At the RPBE//rev-vdW-DF2 level, the reaction Al(N(CH3)2)3* + RuCl2(CO)3* → Al(N(CH3)2)3Cl* + RuCl(CO)3* on Al-terminated RuAl(100) (remark: close to its periodic image, so may depend on the cell's size; further bonds break past the saddle) shows an E_act vs. separately adsorbed reactants of 1.53 eV. At the B2GP-PLYP-D3(BJ)//ωB97X-D3(BJ) level, the dissociation of GeO(OH) into Ge(OH) and O in the gas phase (remark: not checked against measurements) shows a bond cleavage energy at 0 K of 3.93 eV. At the LAK with a full core hole on r²SCAN geometries level, an O atom (neighbours Zn at 1.94 Å (which has 4 O), In at 2.14 Å (6 O), In at 2.22 Å (5 O), Ga at 2.24 Å (5 O)) in amorphous In-Ga-Zn oxide (In:Ga:Zn = 2:2:1) (defect-free, quenched sample 1, 1 eV broadening, energy scale calibrated to ZnO's measured peak) (remark: not checked against measurements; a learned potential made the glass) shows a peak absorption cross section at the oxygen K edge (1st peak out of 4) of 0.92 Mb, an oxygen K-edge photoabsorption cross section at peak 2 of 4 of 0.82 Mb, an O K-edge XANES peak cross-section (peak 3 of 4) of 0.75 Mb and an absolute height of the 4th of 4 oxygen K-edge XAS peaks of 0.34 Mb. According to optB88-vdW//r²SCAN+rVV10, the reaction PH3 → PH2* + H* (opening one of the surface's Si-O bonds) on dehydrated amorphous SiO2 with 1.4 free OH groups per nm² and strained, exposed Si atoms (1.45 nm² surface unit cell) (remark: r2SCAN+rVV10 missed its lab check on barriers; one patch of a glass that a learned potential made; the slab has a lower form) has an energy barrier with respect to the adsorbed state of 1.03 eV and an E_TS − E(separated reactants) of 0.35 eV. At the transition-state theory on rev-vdW-DF2//r²SCAN+rVV10 level, the reaction MoO2Cl2 → MoO2Cl* + Cl* at a full inhibitor layer of aniline (bound by aniline + OH* → C6H6N* + H2O; 4.2 per nm²) on amorphous HfO2 with 6.7 OH per nm² (1.19 nm² cell, gas at 10 Pa) (remark: not checked against measurements; an unconfirmed saddle; one patch of a glass that a learned potential made; with estimated vibrations) shows a log10 of the first-order rate constant for reaction of the adsorbed species, in s⁻¹, at 400 °C of 1.1. At the RPBE + Boltzmann transport level, AlB2-type NbB2 (P6/mmm, No. 191) (remark: the same calculation in r2SCAN missed its lab check) shows a ρ_ph along the a axis at 295 K of 9.89 μΩ-cm, a phonon-limited electrical resistivity along c at 295 K of 9.84 μΩ-cm and a directionally averaged electron-phonon resistivity at 295 K of 9.87 μΩ-cm. According to ωB97M-V//ωB97X-D3(BJ), gaseous OsOF3⁺ (cation of: trifluorooxoosmium) has a ground-state 2S + 1 value of 3. At the PBEsol level, rutile TiO2 codoped with 1 Al_Ti and 1 Ta_Ti per 8 f.u. (film orientation: (001), biaxial strain: -2%, space group: Cm, configuration: lowest in energy found, axes: ideal rutile with a ≤ b, conditions: single domain, 0 K, fixed strain) (remark: the same calculation in r2SCAN+rVV10 missed its lab check; the cell is polar, so this may be a frozen ferroelectric's response; undoped rutile TiO2 comes out much too soft) shows a relative permittivity normal to the film between −1 and +1 MV/cm of 101, a change in out-of-plane polarization from 0 to 1 MV/cm, for the stiffer sign of the field of 8.79 μC/cm² and a volumetric energy storage density (ESD) at 1 MV/cm across the film thickness in the stiffer bias polarity of 4.36 J/cm³. According to ωB97M-V//ωB97X-D3(BJ), the gas-phase ion-pair formation e⁻ + In(OEt) → In⁺ + OEt⁻ + e⁻ (remark: not checked against measurements) has a 0 K thermochemical threshold energy of 7.54 eV. At the RPBE//r²SCAN+rVV10 level, the removal of one surface atom as AlF3(g) on surface obtained by adsorbing 5.4 HF per nm² on bare a-Al2O3 (surface unit cell of 1.11 nm²) (remark: not checked against measurements; a rebuilt layer, which a real surface needn't reach; an upper bound; one patch of a glass that a learned potential made; the slab may be too thin) shows a ΔE_removal at the most favorable site found, with any ligands drawn from the surface of 3.37 eV. According to r²SCAN on r²SCAN+rVV10 geometries, a freestanding ZrO2 membrane with (101) faces and 8 cation layers, derived from the tetragonal P42/nmc polymorph (both surfaces with 4 × (2 F in place of one O) per 45 Å² cell each, indexed to a 3.6 Å × 3.6 Å × 5.2 Å cell) (remark: not checked against measurements; it may have no barrier to the lower form; only metastable) has a specific surface energy (mean of both faces, relative to the crystal and free HF and H2O at 0 K) of -1.1 J/m^2, an E_form referenced to monoclinic P21/c bulk and free molecular HF and H2O at 0 K of -117.7 meV per cation, an E_sub per substitution of 2 F for one O on the pristine slab, using HF and producing H2O (negative when energetically favoured) of -1.669 eV and an absolute vacuum-level difference between the two surfaces of 0.03 eV. According to r2SCAN, a Zn atom (bonded to 4 O at 1.89 to 2.01 Å) in amorphous In-Zn oxide (In:Zn = 1:5) (defect-free, quenched sample 2) (remark: such values missed their lab check; a learned potential made the glass) has a ⁶⁷Zn NMR quadrupolar coupling parameter C_Q of -21.6 MHz and an asymmetry η_Q of the quadrupole coupling tensor of 0.25. At the r²SCAN+rVV10 level, V_O near the a-Al2O3/a-In3GaZn2O8 interface (2.6 Å into the amorphous In3GaZn2O8 from interface 1, total charge 0, reaction: the O vacancy + H2 → 2 H on its cations) (remark: one path at one site in one model; the reactants have a lower arrangement; not checked against measurements) shows a ΔE‡ (forward) of 0.15 eV and a ΔE_rxn of -0.74 eV. At the r²SCAN + one-dimensional multiphonon theory with HSE06 coupling level, a Hf-site vacancy in zircon-type HfSiO4 (total spin moment of 2 μB in the +2 charge state and 1 μB in the +1 charge state, with a metastable structure in the +1 charge state) (remark: one charge would lose its carrier to a band; from an extrapolated curve; such values missed their lab check badly, and real capture can be far faster) shows a σ_p (direct multiphonon, 300 K, q = +1) of 8.5e-22 cm². At the HSE06 on r²SCAN+rVV10 geometries level, a free-standing (11-20) film of 5 cation layers cut from wurtzite (P63mc) AlN (bare) (remark: not checked against measurements) shows a specific surface energy (mean of both faces) of 2.5 J/m^2, an E_rel (ref. bulk WZ, P63mc) of 817.3 meV per cation and an absolute vacuum-level difference between the two surfaces of 0.00 eV. At the optB88-vdW//rev-vdW-DF2 level, the reaction between the adsorbates Ti(N(CH3)2)2Cl2 and AlH2 that leaves Ti(N(CH3)2)2Cl and AlH2Cl bound to the aluminum-terminated (110) face of Al3Ti (remark: this method puts whole depositions too far uphill) shows a surface reaction energy ΔE, each adsorbate in its own cell of -0.15 eV. According to ωB97M(2)//PBE0-D3(BJ), the gas-phase reaction P(NHtBu)3 → P(NH2)(NHtBu)2 + Me2C=CH2 (remark: not checked against measurements) has a one-step enthalpic barrier at 298 K of 285.8 kJ/mol. According to ωB97M-V//r²SCAN+rVV10, the reaction Si-H* + SiH3Cl → Si-SiH3* + HCl on dimerized Si(100)-(2×1) surface saturated with one H atom per dimer atom (1.18 nm² surface unit cell) (remark: r2SCAN+rVV10 missed its lab check on barriers) has an energy barrier with respect to the adsorbed state of 2.00 eV and an E_TS − E(separated reactants) of 1.66 eV. According to B2GP-PLYP-D3(BJ)//ωB97X-D3(BJ), the gas-phase dissociation SiH3CH2SiH2Me → SiH3CH2SiHCH3 + H (parent molecule: 1,3-disilabutane) (remark: not checked against measurements) has a bond cleavage energy at 0 K of 3.84 eV. According to r2SCAN, Y3WB7 (Cmcm) (r2SCAN structure, axes a < c < b) has a ⟨v_F⟩ of 3.38 ×10⁵ m/s. At the DD-PBE0 level, substitutional N at the O site in a-InGaZnO with In:Ga:Zn = 3:1:1 (in place of an O atom that was bonded to Zn at 1.91 and 1.94 Å and In at 2.10 Å, Fermi level at the bottom of the conduction band, with 1/2 N2 and 1/2 O2 as references) (remark: a learned potential made the glass; not checked against measurements, and a related check on crystals missed; a single hole may be bound too weakly; one site in one model; may include the glass's own relaxation) shows an energy of formation for charge state 0 of 4.36 eV. According to r2SCAN, the jump of one host La atom into a neighboring La vacancy in Al2La (Fd-3m) (3.52 Å jump with fractional vector 0.25, 0.25, 0.25) (remark: not checked against measurements) has a saddle-point energy relative to the initial state of 0.65 eV. According to r²SCAN-D4/SMD//B3LYP-D4, the cleavage of the Sc–O bond by HF in water for the ScF2(H2O)-OSc(OH)2(H2O) cluster model of Sc2O3 (pathway with the entering group first bound to the metal, at 1 M etchant with 3 more explicit waters) (remark: this method missed its lab check; in ωB97M-V/SMD it lies below a neighboring minimum, so is no barrier from that side; includes the metal's uptake of water; the metal may hold too few waters; forms with a further bridge, which can be much lower, were left out) has a ΔG‡(TS2) with respect to the separated reactants for Sc–O bond scission at 25 °C of -78.8 kJ/mol. According to PBE0-D3(BJ)//ωB97X-D3(BJ), the gas-phase dissociative ionization e⁻ + InH2(NMe3) → InH(NMe3) + H⁺ + 2 e⁻ (remark: not checked against measurements) has a 0 K thermochemical threshold energy of 15.27 eV. At the HSE06 on r²SCAN+rVV10 geometries level, Ga/F co-doped SrHfO3 perovskite (1 Ga replacing Hf and 1 F replacing O per 8 f.u.) (most stable arrangement identified, P1 cell fully relaxed at 0 GPa) (remark: not checked against measurements) shows a computed bandgap of 5.8 eV. According to r2SCAN, polar orthorhombic Hf0.5Zr0.5O2 with Ce substituting for 12.5% of the cations ((111) film, in-plane biaxial strain -2%, a single quasi-random Hf14Zr14Ce4O64 configuration) (remark: not checked against measurements) has a mean strain-clamped static permittivity, electronic plus ionic of 25.6, a κ along the surface normal of the film (static, fixed strain) of 27.1, an average high-frequency dielectric constant ε_∞ of 5.15, a static k value along the long a-axis at fixed strain of 21.7, a clamped static relative permittivity along b of 26.4 and a static dielectric tensor component ε_33 at fixed strain, with 3 along the polar axis c of 28.5. At the HISS level, a N2_i molecule in a-In-Ga-Zn-O at an In:Ga:Zn atomic ratio of 1:1:2 (site next to a void, relaxing at q = 0 to an N2 molecule with no N–metal bonds, Fermi level at the CBM, referenced to gas-phase N2) (remark: a learned potential made the glass; not checked against measurements; without dispersion; one site in one model) shows an energy of formation for charge state 0 of 1.02 eV. At the transition-state theory on rev-vdW-DF2//r²SCAN+rVV10 level, tricarbonyl(cycloheptatriene)molybdenum adsorbed on (0001) surface of β-Si3N4 with 6.0 OH and 6.0 NH groups per square nanometre (at a gas pressure of 10 Pa, in a 1.50 nm² simulation cell) (remark: not checked against measurements; the slab has a lower form) shows a log10 of the fractional coverage of physisorbed or chemisorbed intact molecules in equilibrium with the gas at 250 °C, not counting reactions of -8.8. According to ωB97M-V/SMD//B3LYP-D4, the HF-promoted hydrolytic cleavage of the B–F bond in the [B(OH)2F-F]⁻ anion in water (1 M etchant, +3 explicit H2O, dissociative route) (remark: this method missed its lab check) has a maximum Gibbs energy rise from the reactants or any minimum to a later transition state at 25 °C of 61.0 kJ/mol, a log₁₀(k_TST/s⁻¹) per bond (25 °C, [etchant] = 1 M) of 2.1 and an Eyring log(k_2/M⁻¹ s⁻¹) per bond at 25 °C and infinite dilution of 2.1. At the r²SCAN ΔSCF on r²SCAN+rVV10 geometries level, a Si atom (in C2H8NSi; bonded to 2 H and N, and to Co of the surface) of reacted SiH3(NMe2) (split into C2H8NSi (on Co and Si) and H (on Co and Si)) on adsorbate-free (111) surface of CoSi2 with Si/Co/Si as its top three atomic layers (at a coverage of 0.91/nm²) (remark: not checked against measurements; other products may be lower) shows a core-level Si 2p3/2 binding-energy shift (relative to Si bonded to 3 H and N in gaseous SiH3(NMe2), after adding the adsorbate-free surface's work function) of -1.26 eV, an initial-state part of the Si 2p3/2 shift (relative to Si bonded to 3 H and N in gaseous SiH3(NMe2), after adding the adsorbate-free surface's work function) of 1.69 eV and a final-state (screening) part of the Si 2p3/2 shift (relative to Si bonded to 3 H and N in gaseous SiH3(NMe2), after adding the adsorbate-free surface's work function) of -2.95 eV. According to CCSD(T)//ωB97X-D3(BJ), the electron-attachment-induced fragmentation of vapor-phase GaHFCl into GaFCl⁻ and neutral H (remark: not checked against measurements) has a 0 K thermochemical threshold energy of 0.37 eV. According to PBE0-D3(BJ), the gas-phase reaction AlH2(NEt2) → AlH(NEt2) + H (remark: not checked against measurements) has an enthalpy of bond dissociation at 298 K of 336.5 kJ/mol and an entropy of reaction at 298 K and 1 bar of 122 J/(mol K).